Simulation summary

Within DFT (r2SCAN), Mo3Ru5 (Pmm2) (+3% biaxial strain in the (001) plane) is found to have a cell length a of 2.848 Å, a lattice parameter b of 9.017 Å, a lattice parameter c of 4.621 Å, a volumetric mass density of 11.10 g/cm^3, an average distance from each atom to its closest neighbor of 2.702 Å and a shortest Mo nearest-neighbour distance of 2.699 Å.
Within DFT (PBE), a 2D sheet of HgSiCSe (under an in-plane biaxial strain of +3%) is found to have an average DOS within approximately ±0.2 eV of the Fermi level of 0.381 states/eV per atom, an E_strain of 16.49 meV per atom and an average in-plane stress σ2D (+ tensile, − compressive) of 2.835 N/m.